Within LDA, rhombohedral MgSnO₃ (R32, #155) (+2.4% uniaxial strain parallel to [11-20]) is found to have a total energy per atom referenced to zero strain of 4.464 meV per atom and an applied uniaxial stress (σ > 0 for tension) of 5.488 GPa.